Computed values

Within r²SCAN, Cu1 In1 S1 Se1(012) (I212121) (remark: on (012), nearest to In and Se) is found to have a barrier to splitting adsorbed H2 in r2SCAN of 0.53 eV, a barrier to splitting gaseous H2 in r2SCAN of 0.47 eV, an energy of H2's fragments side by side in r2SCAN of 0.01 eV and a transition-state energy for splitting H2 in r2SCAN of 0.47 eV.

The (111) surface of NiAu7 (Fm-3m) was studied in r²SCAN (remark: on the NiAu3 side of (111), next to Au and Ni), where its barrier to splitting adsorbed H2 in r2SCAN equals 0.28 eV, its transition-state energy for splitting H2 in r2SCAN equals -0.22 eV and its energy of H2's fragments side by side in r2SCAN equals -0.48 eV.

Within r²SCAN, Al1 Ga6 Ni9 Zn2(11-26) (R-3) (remark: on (11−26), next to Ni) is found to have a barrier to splitting adsorbed H2 in r2SCAN of 0.13 eV, a transition-state energy for splitting H2 in r2SCAN of -0.02 eV and an energy of H2's fragments side by side in r2SCAN of -0.66 eV.

CrSi2-type HfSn2(11-21) was studied in r²SCAN (remark: on (11−21), next to Hf), where its barrier to splitting adsorbed H2 in r2SCAN equals 0.32 eV, its transition-state energy for splitting H2 in r2SCAN equals -0.11 eV and its energy of H2's fragments side by side in r2SCAN equals -0.60 eV.

Ga8 Pd3 Tb3(010) (Cmcm) was studied in r²SCAN (remark: on (010), nearest to Ga), where its barrier to splitting adsorbed H2 in r2SCAN equals 0.20 eV, its barrier to splitting gaseous H2 in r2SCAN equals 0.03 eV, its energy of H2's fragments side by side in r2SCAN equals -0.53 eV and its transition-state energy for splitting H2 in r2SCAN equals 0.03 eV.

Ag3 F2(001) (C2/m) was studied in r²SCAN (remark: on (001), next to Ag and F), where its barrier to splitting adsorbed H2 in r2SCAN equals 0.63 eV, its barrier to splitting gaseous H2 in r2SCAN equals 0.54 eV, its energy of H2's fragments side by side in r2SCAN equals 0.39 eV and its transition-state energy for splitting H2 in r2SCAN equals 0.54 eV.

The (001) surface of La5Au2Bi3Sb2 (I4/mmm) was studied in r²SCAN (remark: on the LaSb side of (001), next to La and Sb), where its barrier to splitting adsorbed H2 in r2SCAN equals 1.04 eV, its barrier to splitting gaseous H2 in r2SCAN equals 0.92 eV and its transition-state energy for splitting H2 in r2SCAN equals 0.92 eV.

The (011) surface of Rh2SnAs (P21/m) was studied in r²SCAN (remark: on (011), next to Rh), where its barrier to splitting adsorbed H2 in r2SCAN equals 0.04 eV, its energy of H2's fragments side by side in r2SCAN equals -0.15 eV and its transition-state energy for splitting H2 in r2SCAN equals -0.09 eV.

Os3 Pd1 Pt1 Ru5(0001) (R3m) was studied in r²SCAN (remark: on the Pd side of (0001), next to Pd), where its barrier to splitting adsorbed H2 in r2SCAN equals 0.12 eV, its transition-state energy for splitting H2 in r2SCAN equals 0.00 eV and its energy of H2's fragments side by side in r2SCAN equals -0.69 eV.

As1 Ca1 Pd1(112) (I41md) was studied in r²SCAN (remark: on the Pd side of (112), next to Pd), where its barrier to splitting adsorbed H2 in r2SCAN equals 0.00 eV and its transition-state energy for splitting H2 in r2SCAN equals -0.13 eV.

Within r²SCAN, Mg4 Pd5 Sb4(100) (P-4m2) (remark: on the MgPdSb side of (100), nearest to Pd) is found to have a barrier to splitting adsorbed H2 in r2SCAN of 0.20 eV, a barrier to splitting gaseous H2 in r2SCAN of 0.13 eV, an energy of H2's fragments side by side in r2SCAN of -0.12 eV and a transition-state energy for splitting H2 in r2SCAN of 0.13 eV.

Within r²SCAN, the (001) surface of BaLaSiO3N (Pnma) (remark: on (001), next to Ba, La and N) is found to have a barrier to splitting adsorbed H2 in r2SCAN of 0.10 eV, a transition-state energy for splitting H2 in r2SCAN of -0.05 eV and an energy of H2's fragments side by side in r2SCAN of -0.82 eV.

Within r²SCAN, In1 La5 Se4(310) (I4/m) (remark: on (310), nearest to In and La) is found to have a barrier to splitting adsorbed H2 in r2SCAN of 0.80 eV, a barrier to splitting gaseous H2 in r2SCAN of 0.62 eV and a transition-state energy for splitting H2 in r2SCAN of 0.62 eV.

The (102) surface of CdIn2SnAs4 (I-42m) was studied in r²SCAN (remark: on (102), next to As and In), where its barrier to splitting adsorbed H2 in r2SCAN equals 0.81 eV, its barrier to splitting gaseous H2 in r2SCAN equals 0.76 eV, its energy of H2's fragments side by side in r2SCAN equals -0.07 eV and its transition-state energy for splitting H2 in r2SCAN equals 0.76 eV.

Within r²SCAN, ordered ZnTe0.125Se0.875(110) (F-43m) (remark: on the ZnSe side of (110), nearest to Se and Zn) is found to have a barrier to splitting adsorbed H2 in r2SCAN of 1.28 eV, a barrier to splitting gaseous H2 in r2SCAN of 1.23 eV, an energy of H2's fragments side by side in r2SCAN of 1.12 eV and a transition-state energy for splitting H2 in r2SCAN of 1.23 eV.

Within r²SCAN, Co1 Fe1 Si2(100) (P21) (remark: on (100), next to Co) is found to have a barrier to splitting adsorbed H2 in r2SCAN of 0.13 eV, an energy of H2's fragments side by side in r2SCAN of -0.58 eV and a transition-state energy for splitting H2 in r2SCAN of -0.55 eV.

Within r²SCAN, Au8 Cu2 Pd5 Zr5(010) (P2/c) (remark: on (010), next to Cu and Zr) is found to have a barrier to splitting adsorbed H2 in r2SCAN of 0.26 eV and a transition-state energy for splitting H2 in r2SCAN of -0.11 eV.

Within r²SCAN, the (001) surface of TiPt2Cd (Pmmn) (remark: on (001), next to Pt) is found to have a barrier to splitting adsorbed H2 in r2SCAN of 0.27 eV, a barrier to splitting gaseous H2 in r2SCAN of 0.03 eV and a transition-state energy for splitting H2 in r2SCAN of 0.03 eV.

ordered Hg0.2Cd0.8S(11-20) (R3m) was studied in r²SCAN (remark: on (11−20), next to Cd and S), where its barrier to splitting adsorbed H2 in r2SCAN equals 1.08 eV, its barrier to splitting gaseous H2 in r2SCAN equals 1.01 eV, its energy of H2's fragments side by side in r2SCAN equals 0.66 eV and its transition-state energy for splitting H2 in r2SCAN equals 1.01 eV.

Within r²SCAN, La3 Mg1 O1(100) (Pm-3m) (remark: on the La2O side of (100), next to La) is found to have a barrier to splitting adsorbed H2 in r2SCAN of 0.10 eV, an energy of H2's fragments side by side in r2SCAN of -1.30 eV and a transition-state energy for splitting H2 in r2SCAN of -0.12 eV.

The (100) surface of Nb14S5 (Pnma) was studied in r²SCAN (remark: on (100), next to Nb), where its barrier to splitting adsorbed H2 in r2SCAN equals 0.02 eV, its energy of H2's fragments side by side in r2SCAN equals -2.27 eV and its transition-state energy for splitting H2 in r2SCAN equals -0.44 eV.

In4 Pd1 Rh3(101) (I4/mmm) was studied in r²SCAN (remark: on the RhPdIn2 side of (101), next to Rh), where its barrier to splitting adsorbed H2 in r2SCAN equals 0.02 eV and its transition-state energy for splitting H2 in r2SCAN equals -0.22 eV.

Within r²SCAN, Ba2 La1 O6 Re1(112) (C2/m) (remark: on (112), nearest to O) is found to have a barrier to splitting adsorbed H2 in r2SCAN of 0.11 eV and a transition-state energy for splitting H2 in r2SCAN of -0.01 eV.